Calculated properties

a free-standing (101) film of 8 cation layers cut from polar orthorhombic (Pca21) ZrO2, polar axis c, with 1 × (O replaced by 2 Cl) on each face per 37 Å² cell, faces named by its polarization as cut; PBEsol on r²SCAN+rVV10 geometries (remark: not checked against measurements; the film left that phase as it relaxed, and what it became depends on the search); area-normalized excess energy ΔE/2A (average of both faces, relative to the crystal and free HCl and H2O at 0 K): 0.498 J m⁻²; formation energy relative to bulk monoclinic P21/c and gas-phase HCl and H2O at 0 K: 196.4 meV per cation; reaction energy relative to the bare film per O replaced by 2 Cl, consuming HCl and releasing H2O (negative if favorable): -2.975 eV; vacuum level offset ΔE_vac (positive polar face minus negative polar face): 0.01 eV